Simulation summary

At the rSCAN level, WC-type tantalum carbide in P-6m2 shows a density of states within about 0.4 eV of the Fermi level of 0.721 states/eV per atom.
At the WC level, hexagonal GdH3 (gadolinium trihydride) in P63/mmc shows a net magnetic moment of 1.75 μB/atom.